Simulation summary

[r2SCAN+D3(BJ)] Ga5 In1 S1 Se5 [No. 8]: m_e* = 0.15 mₑ
[DFT-PBEsol] Ni1 O8 Pt3 [No. 166] (remark: doubtful): m_e* = 2.24 mₑ
[DFT (r2SCAN)] AgHg2AlTe4 [I-42m]: m_e* = 0.05 mₑ
[r2SCAN-L] K2CdCl4 [C2/m]: m_e* = 0.48 mₑ